Calculated properties

DFT-PBEsol run on Hf3Co3Ge2Si [P-6] finished: density of states within about 0.2 eV of the Fermi energy = 0.656 states/eV per atom, spin polarisation of the electronic states near the Fermi level = 1.15 %, maximum local spin moment = 0.137 Bohr magnetons
DFT-PBEsol run on GeSn4C [P3m1] finished: density of states within about 0.2 eV of the Fermi energy = 0.391 states/eV per atom
GFN1-xTB (tight binding) run on Zr3S4 [Cmmm], +3% biaxial strain in the (100) plane, other dimensions held finished: density of states within about 0.2 eV of the Fermi energy = 3.951 states/eV per atom, strain energy Es = 18.51 meV atom⁻¹, avg. in-plane stress (+ = tension) = 3.309 GPa
WC run on Mg6Zn2BN [P4/mmm] finished: density of states within about 0.2 eV of the Fermi energy = 0.421 states/eV per atom